DFT results

intermetallic Rh₂PdSn₄ (#12) by r2SCAN meta-GGA → avg. Bader vol. (Rh) 19.4 Å^3, avg. Bader vol. (Pd) 20.1 Å^3, avg. Bader vol. (Sn) 20.9 Å^3
RbHg2I (Cmcm) by r2SCAN+rVV10 → avg. Bader vol. (Rb) 28.5 Å^3, avg. Bader vol. (Hg) 32.7 Å^3, avg. Bader vol. (I) 55.2 Å^3
LiMn₂SbO₆ (#146) by r2SCAN+U → avg. Bader vol. (Li) 3.3 Å^3, avg. Bader vol. (Mn) 8.3 Å^3, avg. Bader vol. (Sb) 9.0 Å^3, avg. Bader vol. (O) 13.2 Å^3
intermetallic MnNi₁₄Ga (#38) by r2SCAN meta-GGA → avg. Bader vol. (Mn) 10.0 Å^3, avg. Bader vol. (Ni) 10.9 Å^3, avg. Bader vol. (Ga) 11.3 Å^3
CaLaTe2 (P4/mmm) by r2SCAN+rVV10 → avg. Bader vol. (Ca) 15.2 Å^3, avg. Bader vol. (La) 24.3 Å^3, avg. Bader vol. (Te) 46.1 Å^3
intermetallic Li₂RhIn (#216) by r2SCAN meta-GGA → avg. Bader vol. (Li) 3.5 Å^3, avg. Bader vol. (Rh) 29.2 Å^3, avg. Bader vol. (In) 25.3 Å^3
SrPdSi (P213) by r2SCAN meta-GGA → avg. Bader vol. (Sr) 20.0 Å^3, avg. Bader vol. (Pd) 27.8 Å^3, avg. Bader vol. (Si) 21.7 Å^3
titanium arsenide TiAs₂ (#12) by r2SCAN meta-GGA → avg. Bader vol. (Ti) 10.2 Å^3, avg. Bader vol. (As) 21.1 Å^3